K₂Se₅ (dipotassium pentaselenide) in C2/m, no. 12, pressure: 1 GPa
functional: GGA-PBEsol
calculated smallest direct gap: 0.790 eV

Nb2WVS8 in Cmmm
functional: HSE
remark: doubtful: it includes the strain energy of another functional's geometry
energy of formation: -0.8 eV/atom

CoUSb in F4̄3m, no. 216
functional: BEEF-vdW
remark: doubtful
elastic Debye temperature: 242.1 K

MoMnFeZn in F-43m
functional: PBEsol+SOC
net moment: 0.2 μB/atom

Ni₂EuSb₂ in I4/mmm, no. 139
functional: GGA-PBEsol
volume: 20 Å³/atom

Au₅Mo₃ in Cmmm, no. 65
functional: GGA-PBEsol
volume: 16 Å³/atom

Ge₅STe₄ in R3̄m, no. 166
functional: r²SCAN
density: 5.999 g/cm³
mean distance to the nearest neighbour: 2.910 Å
lattice constant a: 4.146 Å
lattice constant c: 50.51 Å
mean distance from the Ge site to its 6 nearest neighbours: 2.929 Å

YNi2B2 in Fddd, +2% uniaxial strain along [001]
functional: HSE
density of states within about 0.2 eV of the Fermi level: 0.377 states/eV per atom
energy relative to the unstrained cell: 2.022 meV/atom
uniaxial stress, positive in tension: 2.530 GPa

CdMgTe₂ in Pmc2₁, no. 26
functional: HSE
volume: 35 Å³/atom

SnCaCl₄ in C2/m, no. 12, in the unit cell of CaSnBr₄
functional: r²SCAN+rVV10
calculated band gap: 3.3 eV

SnVTeS₂Se in Cm, no. 8
functional: rVV10
volume: 25 Å³/atom

RbKCu2F6 in I422, at 4 GPa
functional: LDA
remark: doubtful
net moment: 0.2 μB/atom

Ge₂HfCl₇F in Cm, no. 8
functional: rev-vdW-DF2
calculated smallest direct gap: 2.945 eV

Cr₂La₂CSi₂ in I4/mmm, no. 139, pressure: 6 GPa
functional: r²SCAN
volume: 17 Å³/atom

Rb₂Na₂TeSe in Imma, no. 74
functional: HSE
remark: doubtful: it includes the strain energy of another functional's geometry
energy of formation: -1.1 eV/atom

MoCs₃O₃H₃ in R3, no. 146, under uniaxial strain of +2% in the [11̄00] direction
functional: HSE
density: 4.339 g/cm³
mean distance to the nearest neighbour: 2.162 Å

Ag7Cu in Pmmm
functional: EAM (force field)
lowest optical phonon at the zone centre (negative if imaginary): 61.34 cm⁻¹

BiAg₂PO₆ in C2/m, no. 12, in the unit cell of Ag₂VPO₆
functional: MS0
calculated smallest direct gap: 0.784 eV

Cu2Ni3Sn2 in C2/m, +0.75% biaxial strain in the (001) plane
functional: PET-OMat-S (machine-learned potential)
energy relative to the unstrained cell: 0.895 meV/atom
mean in-plane stress, positive in tension: 1.171 GPa

ZnRu₂W in P4/mmm, no. 123
functional: r²SCAN
elastic constant C13: 183.7 GPa
elastic constant C33: 340.6 GPa
elastic constant C44: 116.4 GPa
Poisson's ratio (Hill average): 0.327
longitudinal speed of sound in a polycrystal: 5.335 km/s
transverse speed of sound in a polycrystal: 2.702 km/s

TaHfS₂Te₂ in P3m1, no. 156
functional: RPA@r²SCAN
energy of formation: -1.0 eV/atom

SnPb₅S₅Se in Pm, no. 6, under uniaxial strain of -2% in the [100] direction
functional: GGA-PBEsol
energy relative to the unstrained cell: 2.054 meV/atom
uniaxial stress, positive in tension: -1.205 GPa

Au₅AgP in P4/mmm, no. 123, in the unit cell of MgAu₅P
functional: OFR2
density of states within about 0.2 eV of the Fermi level: 0.356 states/eV per atom

PAt₃ in R3̄, no. 148, in the unit cell of AsAt₃
functional: vdW-DF2
bulk modulus: 7 GPa

Cu₃Pd₂Ni₂Ti in P4mm, no. 99
functional: PET-OMat-S (machine-learned potential)
volume: 13 Å³/atom

SnBrI in Pnma, no. 62, +1% (001) biaxial strain
functional: r²SCAN+rVV10
longest distance from I to its first shell of neighbours: 3.072 Å
strain normal to the (001) plane: -0.901 %

ZrTiN2 in C2
functional: mBEEF
density of states within about 0.4 eV of the Fermi level: 0.406 states/eV per atom

BaCu4Sb2 in R-3m
functional: r²SCAN
volume: 21 Å³/atom

CoTaSc₂ in Imm2, no. 44
functional: PET-OMat-S (machine-learned potential)
remark: without LO-TO splitting
top optical phonon: 241 cm-1

InTi₄P₃ in P6₃/mmc, no. 194
functional: AM05
density of states within about 0.4 eV of the Fermi level: 0.544 states/eV per atom

SnZn₂Se₄ in I4̄, no. 82
functional: PBE0
calculated band gap: 2.4 eV

SrHfS₃ (strontium hafnium sulfide) in R3̄, no. 148
functional: GGA-PBEsol
onset of strong absorption (10 per μm): 2.559 eV
reflectance at 589 nm: 26.60 %
refractive index at 589 nm: 3.130
extinction coefficient at 589 nm: 0.000
refractive index at 193 nm: 2.154
extinction coefficient at 193 nm: 1.842